Calculated properties

We ran DFT-PBE on tetragonal K2BrCl in P4/mmm and found that its energy of mixing from KCl and KBr in the Pm-3m structure is 8.448 meV/atom.